InGaFe6 (P4/mmm), using the Fe6GaAl cell parameters
functional: HSE06
remark: doubtful: it relaxed to a cell whose proportions differ from the given one's by over 8%
density of states within about 0.2 eV of the Fermi level: 0.329 states/eV per atom
spin polarisation near the Fermi level: -36.52 %
largest spin moment on one atom: 3.040 μB

Cu2Y2Cd (P4/mbm), using the MgY2Cu2 cell parameters
functional: PBEsol
density of states within about 0.2 eV of the Fermi level: 0.931 states/eV per atom

AlCo7 (Fm-3m), (001) plane strained biaxially by +1.6%, remaining dimensions unchanged
functional: r2SCAN
density of states within about 0.2 eV of the Fermi level: 0.689 states/eV per atom
spin polarisation near the Fermi level: -63.12 %
largest spin moment on one atom: 1.895 μB
mean in-plane stress, positive in tension: 5.843 GPa

Mn3Ge (P63/mmc), at 8 GPa
functional: LDA
density of states within about 0.2 eV of the Fermi level: 1.481 states/eV per atom
spin polarisation near the Fermi level: 50.14 %
largest spin moment on one atom: 1.112 μB
expt.: Mn3Ge (D0_19, P63/mmc) at ambient pressure: ordered moment 2.4 μB (for Mn, 77 K, composition Mn3.4Ge)